First-principles data

MACE-MPA-0 (machine-learned potential) run on GaAl3O6 in #148, neutral aluminum-site vacancy (V_Al) (site 1 of 2), 40-atom simulation cell, with respect to the elemental phases finished: formation energy = 11.9 eV